ωB97M(2)//PBE0-D3(BJ) run on gaseous RuCl (remark: spin-orbit coupling is treated only roughly) finished: energy of the broken-symmetry doublet relative to the quartet = 64.7 kJ/mol
DD-r2SCAN run on diamond-cubic Ge [Fd-3m], N on Ge's site next to a vacancy of Ge, net spin 1 μB at charge -2 and 0 μB at charge -3 (remark: depends on the cell's size; such values missed their lab check) finished: relaxation energy (charge -2, from the geometry of charge -3) = 0.07 eV, Huang Rhys factor (charge -2, from the geometry of charge -3) = 6.6, effective phonon energy (charge -2, along the -2/-3 configuration coordinate) = 11 meV, relaxation energy (charge -3, from the geometry of charge -2) = 0.10 eV, Huang Rhys factor (charge -3, from the geometry of charge -2) = 8.7, effective phonon energy (charge -3, along the -2/-3 configuration coordinate) = 12 meV
scalar-relativistic r2SCAN run on isolated system of one neutral technetium atom and one neutral indium atom, b = 0 trajectory on the lowest electronic state found, as a function of relative translational energy (remark: not checked against measurements) finished: distance of closest approach (at 300 eV) = 0.939 Å, distance of closest approach (at 1000 eV) = 0.701 Å, distance of closest approach (at 3000 eV) = 0.502 Å
RPBE//rev-vdW-DF2 run on cyclo[CH(SiH2)CHCHCHCH]* -> (Cp)* + SiH2* on Co/Si-terminated CoSi(100) (remark: not checked against measurements) finished: reaction energy (each species adsorbed separately) = 0.26 eV
ωB97M-V//ωB97X-D3(BJ) run on electron-induced heterolytic cleavage of gas-phase PdBr into the Pd cation and the Br anion (remark: not checked against measurements; includes a large, rough spin-orbit shift) finished: thermochemical threshold energy at 0 K = 7.32 eV
HSE06 on r2SCAN geometries run on amorphous phase of In-Ga-Zn-O with 4:1:1 cation stoichiometry, Ga atom (bonded to 5 O; 3.94 Å from the defect) at an O vacancy (charge 0; the missing O was bonded to 2 In and 2 Ga; nearest metals Ga at 1.5 Å, Ga at 1.7 Å, In at 2.3 Å, In at 2.4 Å and Ga at 3.4 Å) (remark: such values missed their lab check; a learned potential made the glass; the structure isn't a minimum in HSE06) finished: quadrupole coupling C_Q of ⁷¹Ga = 17.8 MHz
r²SCAN run on amorphous In-Zn oxide (In:Zn = 1:2), In atom (bonded to 4 O and 1 H; to 5 O without the defect; 1.93 Å from the defect) at an O vacancy holding two H (charge 0; as two H on metals; the missing O was bonded to 2 In and 2 Zn; nearest metals Zn at 1.9 Å, In at 2.1 Å, In at 2.2 Å, Zn at 3.0 Å and Zn at 3.3 Å) (remark: not checked against measurements; a learned potential made the glass; with the core hole its sign may differ) finished: initial-state In 1s binding-energy shift (relative to its element's mean in the defect-free film) = 0.12 eV, initial-state In 1s binding-energy shift (relative to the same atom without the defect) = 0.42 eV
r2SCAN-D4//ωB97X-D3(BJ) run on gaseous SeH(vinyl), name: hydrido(vinyl)selenium (remark: not checked against measurements) finished: vertical ionization energy = 8.50 eV, adiabatic ionization energy = 8.40 eV